Computed values

Within r2SCAN on HSE06 geometries, As on N's site next to P on N's site in wurtzite GaN in P63mc (charge +1, spin 1/2, about C1 symmetry, nucleus: P with 4 Ga at 2.23 to 2.28 Å, part of the defect, 3.0 Å from the atom with the most spin) (remark: the isotropic part lacks core polarization) is found to have an isotropic hfcc a(³¹P) of 208 MHz and a ³¹P anisotropic hyperfine coupling constant b (A∥ = a + 2b) of 100 MHz. As on O's site in wurtzite ZnO in P63mc (net spin 0 μB at charge +5 and 1 μB at charge +4, in a metastable form at charge +5) was studied in DD-r2SCAN (remark: it has rearranged away from the named sites; one charge is never the lowest (negative U); the same atoms are lower as another defect; an unsure charge correction; from an extrapolated curve; such values missed their lab check), where its Franck–Condon shift d_FC in charge state +4, from the geometry of charge state +5 equals 1.96 eV. Within RPBE + harmonic transition-state theory on rescaled r2SCAN geometries and vibrations, interstitial S (Sᵢ) diffusion in IrO₂ in P4₂/mnm (kick-out configuration with S in place of O at the energy minimum, transport along the fastest axis [001]) (remark: not checked against measurements; most of the impurity would be trapped at vacancies, so a measured diffusivity would be lower) is found to have a log₁₀[D(100 °C)/(m² s⁻¹)] of -24.9, a log₁₀[D(400 °C)/(m² s⁻¹)] of -16.6, a log₁₀[D(800 °C)/(m² s⁻¹)] of -12.7, an Arrhenius activation energy E_a of diffusion at 400 °C of 1.39 eV and a common logarithm of the diffusion frequency factor D₀ in m²/s at 400 °C of -6.2. interstitially incorporated Rh in amorphous Zn₂SiO₄ (charge +3, Fermi level at the gap centre, ⟨lowest-energy site⟩ averaged over the simulation cells) was studied in PBEsol on r2SCAN geometries (remark: not checked against measurements; a learned potential made the glass), where its insertion energy relative to bulk Rh equals 2.16 eV and its solution energy relative to a free Rh atom equals -4.51 eV. The C-vacancy pair (C_{O}–V_{O}) in HfO₂ in Pca2₁ (+3 charge state, spin-1/2, at O sites with 3 and 4 Hf neighbors at average distances of 2.10 and 2.18 Å respectively, near-C1 symmetry) was studied in HSE06 (remark: the electron may be partly the host's own), where its net unpaired spin on all carbon atoms combined equals 0.66 electrons, its net unpaired spin on all hafnium atoms combined equals 0.11 electrons and its net unpaired spin on all oxygen atoms combined equals 0.23 electrons. Within r2SCAN+rVV10, the band of the bend of OH bonded to Si (mixed with the Si-O stretch of OH bonded to Si; motion of the slab's own bonds; the lower in wavenumber of 2 such; 4 modes per cell) at the reacting site after the step O-MoOCl3* + H2O → O-MoOCl2(OH)* + HCl (earlier: MoOCl4 binds at O-H and loses Cl as HCl) on α-cristobalite SiO₂(101) with a single-silanol density of 4.9 nm⁻² (supercell cross-section 1.6 nm²) (remark: such values missed their lab check in r2SCAN+rVV10; the product may have lower forms) is found to have an intensity-weighted band centre (harmonic) of 974 cm^-1. An O atom (neighbours Ga at 1.83 Å (which has 4 O), In at 2.06 Å (5 O), In at 2.08 Å (6 O); 2.65 Å from the defect) at an O vacancy holding one H (charge -1; as H on metal; the missing O was bonded to 1 In, 1 Ga and 1 Zn; nearest metals Ga at 1.5 Å, Zn at 1.7 Å, In at 2.3 Å, Zn at 3.0 Å and Zn at 3.3 Å) in underdense amorphous InGaZnO₄ of density 5.24 g/cm³ was studied in HSE06 ΔSCF on r2SCAN geometries (remark: not checked against measurements; a learned potential made the glass; it may ionize in a larger cell; metals trap two of the electrons, and in HSE06 such forms are almost never as stable as charge +1; without the cell's charged background, about 0.2 eV higher per unit of positive charge), where its O 1s binding energy relative to the average for oxygen in the defect-free film equals 0.13 eV. Within r²SCAN, a free-standing 0.84 nm diameter [0001] nanowire of Ni2Al3 in P-3m1 (20 atoms per repeat, as Al12Ni8, 300 K, current along the wire) (remark: not checked against measurements) is found to have a ballistic conductance of 7.66 G₀, a specific ballistic conductance G_b/A of 1.07 ×10¹⁵ S/m², a ratio of ballistic conductance per cross-sectional area to that of the bulk of 2.51 and a conductivity relative to bulk at the same constant relaxation time of 1.37. An O atom (bonded to 3 Ga; 3.64 Å from the defect) at an O vacancy with one H 4.1 Å away (charge +1; as H on metal; the missing O was bonded to 3 Ga; the metals nearest to the vacant site are Ga at 2.2 Å, Ga at 2.6 Å, Ga at 2.9 Å, Ga at 3.1 Å and Ga at 3.1 Å) in amorphous indium gallium oxide with an atomic In:Ga ratio of 1:5 was studied in LAK on r2SCAN geometries (remark: such values missed their lab check; a learned potential made the glass), where its C_Q(¹⁷O) equals 5.42 MHz. Within HSE06 on r2SCAN geometries, an In atom (neighbours O at 2.12, 2.14, 2.15, 2.19, 2.29 and 2.45 Å; nearest metal Ga at 3.16 Å; 2.88 Å from the defect) at interstitial H (charge +1; as a hydroxyl; nearest metals Ga at 2.5 Å, Zn at 2.6 Å, Zn at 2.8 Å, In at 2.9 Å and In at 2.9 Å) in a-InGaZnO (In:Ga:Zn = 2:3:1) (remark: such values missed their lab check, which had only other elements; a learned potential made the glass) is found to have a C_Q(¹¹⁵In) of -185 MHz and an EFG asymmetry parameter η of 0.78. Within ωB97M-V/C-PCM//B3LYP-D4, HF + In(OH)₂(NHInCl₂(H₂O))(H₂O) = In(OH)₂(NH₂)(H₂O) + InFCl₂(H₂O) (aqueous, left to right) (1 M undissociated species in pure water, implicit solvent only) (remark: checked against only a few measurements) is found to have a Gibbs free energy of reaction at 25 °C of -19.8 kJ/mol. Within r2SCAN+rVV10//rev-vdW-DF2, CC(O)O(ads) on Pt(111) (remark: the same calculation in rev-vdW-DF2 missed its lab check) is found to have an energy of formation from CH₄(g), H₂O(g) and H₂(g) of 4.20 eV. Si₂H₆(ads) → 2 SiH₃(ads) on TaSi₂(101̄2) (Si-terminated) with a preadsorbed F coverage of 15.7 nm⁻² (cell cross-section 1.53 nm^2) was studied in harmonic transition-state theory on rev-vdW-DF2 (remark: this method missed its lab check on clean surfaces' barriers; the surface itself rearranges; the layer rearranges into a lower form than its reference; it may split as it lands; the layer has a lower arrangement that the search missed; the barrier may be too high, as the path starts above the reactants' lowest state; counts from the reactant's rearranged layer; the top may be too high, as its layer is in a higher form than the reactant's; the search may have missed a lower arrangement of the layer; may include a further rebuilding of the surface; a lower path, on which other bonds change too, may exist), where its 200 °C forward rate constant, log10(k/s⁻¹) equals -6.6, its 300 °C forward rate constant, log10(k/s⁻¹) equals -3.3 and its 400 °C forward rate constant, log10(k/s⁻¹) equals -1.1. Within HSE06 on r2SCAN geometries, heavily doped GaAs (F-43m) with 3.12% substitution of Ga by Sc ([Sc] = 6.9×10²⁰ cm⁻³) (without spin-orbit coupling, periodic arrangement of neutral dopant atoms, undoped bulk r2SCAN cell dimensions) (remark: this method missed its lab check) is found to have a computed Δ(E_C − E_V) on doping for the host-like band edges of 0.117 eV. The Ta-O pair (Ta_{Zr}–Oᵢ) in m-O₂Zr (charge 0, spin 1/2, about C1 symmetry, nucleus: O with 1 O at 2.03 Å and 3 Zr at 2.10 to 2.21 Å, 2.03 Å from the atom with the most spin) was studied in DD-PBE0 on HSE06 geometries (remark: this charge is never the stable one), where its isotropic hyperfine parameter a for ¹⁷O equals -48.0 MHz, its anisotropic ¹⁷O hyperfine coupling constant b (A∥ = a + 2b) equals -67.2 MHz, its oxygen-17 quadrupole coupling constant (QCC) equals -4.30 MHz and its ∫(ρ↑ − ρ↓) dV over the atom's Voronoi cell equals 0.401 electrons. Within r²SCAN, a near-interface V_As–F defect at Al₂O₃ on the cation-terminated In₀.₅Ga₀.₅As(001) surface (depth 7.9 Å in In₀.₅Ga₀.₅As from interface 1, upper cation-terminated In₀.₅Ga₀.₅As(001)/Al₂O₃ interface) (remark: one site in one model; the same calculation in HSE06 missed its lab check) is found to have a (+2/0) charge transition level above the VBM of In₀.₅Ga₀.₅As of 0.05 eV.